Computed values

formula & symmetry & case & method & remark & result \\
\hline
alpha-AlF3 & R-3c & N on F's site & DFT (r2SCAN) & this charge state isn't settled & nearest-neighbour N–F distance, charge state +3 1.38 angstrom; Δr(N) from the lattice site, q = +3 1.33 angstrom; nearest-neighbour N–Al distance, charge state +1 2.23 angstrom; Δr(N) from the lattice site, q = +1 0.47 angstrom \\
alpha-CaF2 & - & nitrogen at the fluorine position & hybrid DFT (HSE06) & - & nearest-neighbour N–F distance, charge state +4 1.35 angstrom; Δr(N) from the lattice site, q = +4 0.36 angstrom; nearest-neighbour N–F distance, charge state +3 1.34 angstrom; Δr(N) from the lattice site, q = +3 0.18 angstrom; nearest-neighbour N–F distance, charge state +2 1.48 angstrom; Δr(N) from the lattice site, q = +2 0.40 angstrom \\